Calculated properties

An In atom (bonded to 5 O; to 6 O without the defect; 3.97 Å from the defect) at an O vacancy holding one H (charge +1; as H on metal; the missing O was bonded to 1 In, 1 Ga and 2 Zn; nearest metals In at 2.0 Å, Zn at 2.1 Å, Zn at 2.3 Å, Ga at 2.5 Å and In at 3.6 Å) in amorphous In-Ga-Zn-O (In:Ga:Zn = 3:2:1) was studied in HSE06 on r2SCAN geometries (remark: such values missed their lab check, which had only other elements; a learned potential made the glass; includes a lasting rearrangement of the glass; the sign means little, as η is near 1), where its nuclear quadrupole interaction constant C_Q(¹¹⁵In) equals 104 MHz.
An In atom (bonded to 6 O; 3.27 Å from the defect) at interstitial H (charge -1; as H on metal; nearest metals Zn at 1.7 Å, In at 1.9 Å, In at 2.7 Å, In at 3.3 Å and Ga at 3.3 Å) in amorphous In-Ga-Zn-O (In:Ga:Zn = 5:1:3) was studied in DFT (r2SCAN) (remark: such values missed their lab check, which had only other elements; a learned potential made the glass; usually not the lowest form at this charge), where its nuclear quadrupole interaction constant C_Q(¹¹⁵In) equals -228 MHz and its η (EFG) equals 0.44.
Within LAK on r2SCAN geometries, an In atom (bonded to 5 O; to 6 O without the defect; 2.46 Å from the defect) at an O vacancy (charge +2; the missing O was bonded to 3 In and 1 Zn; nearest metals Zn at 1.8 Å, In at 2.5 Å, In at 2.7 Å, In at 2.7 Å and Zn at 3.0 Å) in amorphous indium zinc oxide with an atomic In:Zn ratio of 1:1 (remark: such values missed their lab check, which had only other elements; a learned potential made the glass; includes a lasting rearrangement of the glass) is found to have a nuclear quadrupole interaction constant C_Q(¹¹⁵In) of 365 MHz.
Within DFT (r2SCAN), an In atom (neighbours O at 2.15, 2.24, 2.25, 2.26 and 2.33 Å; H at 1.77 Å; nearest metal Ga at 3.29 Å; 1.77 Å from the defect) at interstitial H (charge -1; as H on metal; nearest metals In at 1.8 Å, Ga at 2.3 Å, Ga at 2.5 Å, In at 3.0 Å and In at 3.1 Å) in amorphous In-Ga oxide (In:Ga = 1:2) (remark: such values missed their lab check, which had only other elements; a learned potential made the glass; usually not the lowest form at this charge; the sign means little, as η is near 1) is found to have a nuclear quadrupole interaction constant C_Q(¹¹⁵In) of 264 MHz and a η (EFG) of 0.94.
Within LAK on r2SCAN geometries, an In atom (bonded to 5 O; 2.88 Å from the defect) at interstitial H (charge -1; as a hydroxyl; nearest metals Zn at 2.3 Å, Zn at 2.6 Å, In at 2.7 Å, In at 2.9 Å and In at 2.9 Å) in amorphous In-Ga-Zn-O (In:Ga:Zn = 5:1:6) (remark: such values missed their lab check, which had only other elements; a learned potential made the glass; it may ionize in a larger cell; metals trap two of the electrons, and in HSE06 such forms are almost never as stable as charge +1; includes a lasting rearrangement of the glass) is found to have a nuclear quadrupole interaction constant C_Q(¹¹⁵In) of -120 MHz.
An In atom (bonded to 6 O; 2.82 Å from the defect) at interstitial H (charge +1; as a hydroxyl; nearest metals In at 2.4 Å, In at 2.4 Å, In at 2.8 Å, In at 2.9 Å and In at 2.9 Å) in amorphous In-Ga oxide (In:Ga = 3:1) was studied in LAK on r2SCAN geometries (remark: such values missed their lab check, which had only other elements; a learned potential made the glass), where its nuclear quadrupole interaction constant C_Q(¹¹⁵In) equals 251 MHz.
Within LAK on r2SCAN geometries, an In atom (bonded to 5 O; to 6 O without the defect; 2.62 Å from the defect) at two interstitial H from a split H2 (charge 0; as one H on metal and a hydroxyl; the metals nearest to either H are Zn at 1.6 Å, Zn at 2.5 Å, In at 2.6 Å, In at 2.6 Å and In at 2.8 Å) in amorphous In-Ga-Zn-O (In:Ga:Zn = 1:1:2) (remark: such values missed their lab check, which had only other elements; a learned potential made the glass) is found to have a nuclear quadrupole interaction constant C_Q(¹¹⁵In) of -175 MHz.
An In atom (bonded to 6 O; 3.27 Å from the defect) at an O vacancy with one H 2.0 Å away (charge -1; as H on metal; the missing O was bonded to 1 In and 2 Ga; the metals nearest to the vacant site are In at 1.5 Å, Ga at 2.0 Å, Ga at 2.6 Å, Zn at 3.3 Å and Ga at 3.4 Å) in amorphous In-Ga-Zn-O (In:Ga:Zn = 2:3:1) was studied in DFT (r2SCAN) (remark: such values missed their lab check, which had only other elements; a learned potential made the glass; it may ionize in a larger cell; metals trap two of the electrons, and in HSE06 such forms are almost never as stable as charge +1), where its nuclear quadrupole interaction constant C_Q(¹¹⁵In) equals -203 MHz and its η (EFG) equals 0.18.
An In atom (bonded to 5 O; 3.28 Å from the defect) at an O vacancy holding one H (charge -1; as H on metal; the missing O was bonded to 1 In, 1 Ga and 1 Zn; nearest metals Ga at 1.5 Å, Zn at 1.7 Å, In at 2.3 Å, Zn at 3.0 Å and Zn at 3.3 Å) in low-density amorphous InGaZnO4 (5.24 g/cm³) was studied in HSE06 on r2SCAN geometries (remark: such values missed their lab check, which had only other elements; a learned potential made the glass; it may ionize in a larger cell; metals trap two of the electrons, and in HSE06 such forms are almost never as stable as charge +1), where its nuclear quadrupole interaction constant C_Q(¹¹⁵In) equals -164 MHz.
An In atom (bonded to 5 O; to 6 O without the defect; 3.78 Å from the defect) at an O vacancy holding one H (charge +1; as H on metal; the missing O was bonded to 3 In and 1 Zn; nearest metals In at 2.1 Å, Zn at 2.4 Å, In at 2.6 Å, In at 2.7 Å and In at 3.0 Å) in amorphous In-Zn oxide (In:Zn = 2:1) was studied in DFT (r2SCAN) (remark: such values missed their lab check, which had only other elements; a learned potential made the glass; includes a lasting rearrangement of the glass), where its nuclear quadrupole interaction constant C_Q(¹¹⁵In) equals 266 MHz and its η (EFG) equals 0.41.
Within LAK on r2SCAN geometries, an In atom (bonded to 4 O; to 5 O without the defect; 2.37 Å from the defect) at an O vacancy (charge +2; the missing O was bonded to 1 In and 2 Ga; nearest metals Ga at 2.0 Å, In at 2.4 Å, Ga at 3.0 Å, Ga at 3.1 Å and Ga at 3.2 Å) in amorphous In-Ga-Zn-O (In:Ga:Zn = 1:2:1) (remark: such values missed their lab check, which had only other elements; a learned potential made the glass) is found to have a nuclear quadrupole interaction constant C_Q(¹¹⁵In) of 293 MHz.
Within HSE06 on r2SCAN geometries, an In atom (bonded to 5 O; 3.73 Å from the defect) at an O vacancy (charge +2; the missing O was bonded to 1 In and 2 Ga; nearest metals In at 2.4 Å, Ga at 2.9 Å, In at 3.3 Å, Ga at 3.4 Å and Ga at 3.5 Å) in amorphous indium gallium oxide with an atomic In:Ga ratio of 1:1 (remark: such values missed their lab check, which had only other elements; a learned potential made the glass; includes a lasting rearrangement of the glass; the sign means little, as η is near 1) is found to have a nuclear quadrupole interaction constant C_Q(¹¹⁵In) of -112 MHz.
Within HSE06 on r2SCAN geometries, an In atom (bonded to 6 O; to 7 O without the defect; 2.38 Å from the defect) at an O vacancy (charge 0; the missing O was bonded to 2 In and 2 Ga; nearest metals Ga at 1.6 Å, In at 2.1 Å, Ga at 2.2 Å, In at 2.4 Å and Ga at 3.4 Å) in amorphous indium gallium oxide with an atomic In:Ga ratio of 2:1 (remark: such values missed their lab check, which had only other elements; a learned potential made the glass; the structure isn't a minimum in HSE06) is found to have a nuclear quadrupole interaction constant C_Q(¹¹⁵In) of -292 MHz.
An In atom (with a share of the trapped electrons; neighbours O at 2.13, 2.13, 2.21 and 2.27 Å; nearest metal In at 2.92 Å; 5.44 Å from the defect) at interstitial H (charge -1; as a hydroxyl; nearest metals In at 2.6 Å, In at 2.7 Å, In at 2.7 Å, In at 2.7 Å and In at 2.9 Å) in amorphous In2O3 was studied in DFT (r2SCAN) (remark: such values missed their lab check, which had only other elements; a learned potential made the glass; it may ionize in a larger cell; metals trap two of the electrons, and in HSE06 such forms are almost never as stable as charge +1), where its nuclear quadrupole interaction constant C_Q(¹¹⁵In) equals -154 MHz and its η (EFG) equals 0.57.
Within LAK on r2SCAN geometries, an In atom (bonded to 4 O and 1 H; to 5 O without the defect; 1.89 Å from the defect) at an O vacancy holding one H (charge +1; as H on metal; the missing O was bonded to 2 In and 1 Zn; nearest metals Zn at 1.8 Å, In at 2.0 Å, In at 2.3 Å, In at 3.2 Å and Zn at 3.5 Å) in amorphous indium zinc oxide with an atomic In:Zn ratio of 1:2 (remark: such values missed their lab check, which had only other elements; a learned potential made the glass) is found to have a nuclear quadrupole interaction constant C_Q(¹¹⁵In) of -76 MHz.
An In atom (with a share of the trapped electrons; neighbours O at 2.18, 2.19 and 2.29 Å; H at 1.86 Å; nearest metal Ga at 2.76 Å; 1.4 Å from the defect) at an O vacancy with one H 2.5 Å away (charge -1; as H on metal; the missing O was bonded to 2 In and 1 Ga; the metals nearest to the vacant site are In at 1.4 Å, Ga at 1.6 Å, In at 2.2 Å, In at 3.2 Å and In at 3.5 Å) in amorphous In-Ga-Zn oxide (In:Ga:Zn = 10:1:1) was studied in HSE06 on r2SCAN geometries (remark: such values missed their lab check, which had only other elements; a learned potential made the glass; metals trap two of the electrons, and in HSE06 such forms are almost never as stable as charge +1), where its nuclear quadrupole interaction constant C_Q(¹¹⁵In) equals 204 MHz and its η (EFG) equals 0.28.
An In atom (bonded to 5 O; 3.58 Å from the defect) at an O vacancy (charge +2; the missing O was bonded to 4 Zn; nearest metals Zn at 1.9 Å, Zn at 2.2 Å, Zn at 2.5 Å, Zn at 2.5 Å and Zn at 3.3 Å) in amorphous indium zinc oxide with an atomic In:Zn ratio of 1:5 was studied in LAK on r2SCAN geometries (remark: such values missed their lab check, which had only other elements; a learned potential made the glass), where its nuclear quadrupole interaction constant C_Q(¹¹⁵In) equals -166 MHz.
Within LAK on r2SCAN geometries, an In atom (bonded to 5 O; to 6 O without the defect; 2.27 Å from the defect) at an O vacancy (charge 0; the missing O was bonded to 4 In; nearest metals In at 1.9 Å, In at 2.2 Å, In at 2.3 Å, In at 2.7 Å and In at 3.9 Å) in amorphous In-Ga-Zn-O (In:Ga:Zn = 4:1:1) (remark: such values missed their lab check, which had only other elements; a learned potential made the glass) is found to have a nuclear quadrupole interaction constant C_Q(¹¹⁵In) of 328 MHz.
Within LAK on r2SCAN geometries, an In atom (bonded to 6 O at 2.09 to 2.40 Å) in amorphous In-Ga-Zn oxide (In:Ga:Zn = 3:1:1) (defect-free, quenched sample 6) (remark: such values missed their lab check, which had only other elements; a learned potential made the glass) is found to have a nuclear quadrupole interaction constant C_Q(¹¹⁵In) of -162 MHz.
An In atom (bonded to 6 O; 3.97 Å from the defect) at interstitial H (charge -1; as H on metal; nearest metals In at 1.8 Å, Zn at 2.0 Å, Ga at 2.7 Å, In at 2.8 Å and Zn at 2.9 Å) in amorphous In-Ga-Zn-O (In:Ga:Zn = 3:1:2) was studied in LAK on r2SCAN geometries (remark: such values missed their lab check, which had only other elements; a learned potential made the glass; usually not the lowest form at this charge; includes a lasting rearrangement of the glass), where its nuclear quadrupole interaction constant C_Q(¹¹⁵In) equals 176 MHz.
Within r2SCAN with semicore states, an In atom (bonded to 6 O at 2.10 to 2.36 Å) in amorphous In-Ga-Zn-O (In:Ga:Zn = 1:3:6) (defect-free, melt-quenched sample 8) (remark: such values missed their lab check, which had only other elements; a learned potential made the glass; the sign means little, as η is near 1) is found to have a nuclear quadrupole interaction constant C_Q(¹¹⁵In) of -205 MHz.
An In atom (bonded to 5 O; 3.11 Å from the defect) at an O vacancy with one H 2.6 Å away (charge -1; as H on metal; the missing O was bonded to 3 In; the metals nearest to the vacant site are In at 1.7 Å, In at 1.8 Å, In at 2.3 Å, In at 3.1 Å and Ga at 3.4 Å) in amorphous In-Ga-Zn-O (In:Ga:Zn = 2:1:1) was studied in LAK on r2SCAN geometries (remark: such values missed their lab check, which had only other elements; a learned potential made the glass; it may ionize in a larger cell; metals trap two of the electrons, and in HSE06 such forms are almost never as stable as charge +1; the sign means little, as η is near 1), where its nuclear quadrupole interaction constant C_Q(¹¹⁵In) equals -185 MHz.
An In atom (bonded to 6 O; 3.72 Å from the defect) at an O vacancy (charge +2; the missing O was bonded to 2 In and 2 Zn; nearest metals Zn at 1.8 Å, In at 2.6 Å, Zn at 2.6 Å, In at 2.7 Å and In at 3.4 Å) in amorphous In-Ga-Zn oxide (In:Ga:Zn = 2:1:3) was studied in DFT (r2SCAN) (remark: such values missed their lab check, which had only other elements; a learned potential made the glass; includes a lasting rearrangement of the glass), where its nuclear quadrupole interaction constant C_Q(¹¹⁵In) equals -249 MHz and its η (EFG) equals 0.61.
An In atom (bonded to 5 O; 3.30 Å from the defect) at an O vacancy (charge +2; the missing O was bonded to 2 In and 1 Zn; nearest metals Zn at 2.3 Å, In at 2.5 Å, In at 2.9 Å, Zn at 3.2 Å and In at 3.2 Å) in amorphous In-Zn oxide (In:Zn = 5:1) was studied in DFT (r2SCAN) (remark: such values missed their lab check, which had only other elements; a learned potential made the glass), where its nuclear quadrupole interaction constant C_Q(¹¹⁵In) equals 125 MHz and its η (EFG) equals 0.86.